First-principles data

Crystal, Symmetry, System, Method, Remark, Result
IrTe2Tl, No. 164, -, optB88-vdW, -, density of states N(E) averaged over approximately EF ± 0.2 eV 0.271 states/eV per atom; Fermi-surface average of vF 3.775 10⁵ m/s; G_Hill 22.19 GPa; Hill Young's modulus EH 58.01 GPa; stiffness matrix element C11 94.72 GPa; stiffness matrix element C12 40.73 GPa
S3SeVW, No. 156, -, PBEsol+SOC, -, density of states N(E) averaged over approximately EF ± 0.2 eV 0.375 states/eV per atom; largest local magnetic moment (spin contribution) 0.663 Bohr magnetons; largest orbital moment magnitude on any atom 0.003 Bohr magnetons
GaPt5, No. 189, -, hybrid DFT (HSE06), -, density of states N(E) averaged over approximately EF ± 0.2 eV 0.750 states/eV per atom
Nb4SSe3, No. 187, -, DFT (PBEsol), "doubtful: the average over energy may be far from the value at the Fermi level itself, and can even change the other way", density of states N(E) averaged over approximately EF ± 0.2 eV 0.527 states/eV per atom
Co3Rh, No. 221, at the lattice parameters of Ir3Rh, DFT (r2SCAN), -, density of states N(E) averaged over approximately EF ± 0.2 eV 0.830 states/eV per atom; Fermi-surface average of vF 3.921 10⁵ m/s; spin polarization near EF -73.79 %; largest local magnetic moment (spin contribution) 2.197 Bohr magnetons
CuP2Y, No. 119, -, DFT (LDA), -, density of states N(E) averaged over approximately EF ± 0.2 eV 0.280 states/eV per atom; Fermi-surface average of vF 4.548 10⁵ m/s
HfCuAl, P4/nmm, -, r2SCAN+SOC, -, density of states N(E) averaged over approximately EF ± 0.2 eV 0.594 states/eV per atom
FeTa5, No. 123, "biaxial ε∥ = -2.4%, (100) plane", HSEsol, -, density of states N(E) averaged over approximately EF ± 0.2 eV 0.756 states/eV per atom; spin polarization near EF 7.79 %; largest local magnetic moment (spin contribution) 2.300 Bohr magnetons; elastic strain energy 18.72 meV/atom; mean biaxial stress (tension positive) -7.516 GPa